First-principles data

r²SCAN run on Li₆MgCl₈ (P4̄2m), temperature: 300 finished: c-axis phonon thermal conductivity κph at T = 300 K (Boltzmann transport equation, r²SCAN meta-GGA) = 3.46 W m-1 K-1
r²SCAN run on Sc₃B₄S (R3̄m), spin-orbit: if heavy finished: r2SCAN electron-phonon resistivity at 300 K in the lowest-resistivity direction, including any SOC correction = 18.33 μΩ·cm, maximum-to-minimum directional resistivity ratio from r2SCAN with any spin-orbit coupling correction = 1.29, Ziman resistivity ρe-ph at T = 77 K (r²SCAN plus SOC correction, if any) = 0.74 μΩ·cm, phonon-limited TCR at 300 K = 0.513 % per K, τ_Drude (300 K, r2SCAN, SOC-corrected where applicable) = 15.3 fs, ħω_p (r2SCAN, incl. any SOC correction) = 4.02 eV
r²SCAN run on rutile RuO₂(110) surface finished: workfunction = 5.68 eV [experimental value: RuO2 (P42/mnm): work function 5.1 eV]
r2SCAN+U run on MnVO₃-II finished: formation energy = -2.29 eV/atom